Mg<sub>2</sub>Ni(SeO<sub>3</sub>)<sub>2</sub>Cl<sub>2</sub> (space group C2/m, monoclinic) by r2SCAN+U shifted to the HSE06 gap => refractive index n<sub>b</sub> at 589 nm 1.82, principal refractive index at 589 nm (axis nearly normal to the ab plane) 1.82, principal refractive index at 589 nm (5° from a) 1.92
Sr<sub>3</sub>DyRhO<sub>6</sub> (space group R-3c, rhombohedral) by r2SCAN shifted to the HSE06 gap => refractive index perpendicular to the c axis at 589 nm 2.04, refractive index along the c axis at 589 nm 2.17
TlInF3 (space group I4/mmm) by r2SCAN shifted to the HSE06 gap => refractive index perpendicular to the c axis at 589 nm 1.84, refractive index along the c axis at 589 nm 1.95
Hf<sub>2</sub>ON<sub>2</sub> (space group P2/c, monoclinic) by r2SCAN shifted to the HSE06 gap => principal refractive index at 589 nm (39° from a) 2.56, refractive index n<sub>b</sub> at 589 nm 2.75, principal refractive index at 589 nm (axis inclined 44° to c) 2.75
Bi<sub>6</sub>FeP<sub>2</sub>O<sub>14</sub>F<sub>2</sub> (space group C2/c, monoclinic) by r2SCAN+U shifted to the HSE06 gap => principal refractive index at 589 nm (axis inclined 7° to c) 2.09, refractive index n for 589 nm light polarised nearly normal to the b–c plane 2.17, refractive index n<sub>b</sub> at 589 nm 2.18
CsSrGaSe3 (space group Cmcm) by r2SCAN+rVV10 shifted to the HSE06 gap => refractive index n<sub>a</sub> at 589 nm 2.38, refractive index n<sub>b</sub> at 589 nm 2.24, refractive index along the c axis at 589 nm 2.28
TlVO<sub>2</sub>F<sub>2</sub> (space group P2<sub>1</sub>/m, monoclinic) by r2SCAN shifted to the HSE06 gap => principal refractive index at 589 nm (32° from a) 1.92, principal refractive index at 589 nm (axis inclined 48° to c) 2.13, refractive index n<sub>b</sub> at 589 nm 2.39
Ag(HF2)2F2 (space group C2/m) by r2SCAN+rVV10 shifted to the HSE06 gap => principal refractive index at 589 nm (axis inclined 12° to c) 1.87, principal refractive index at 589 nm (8° from b) 1.90, refractive index n for 589 nm light polarised nearly normal to the b–c plane 2.10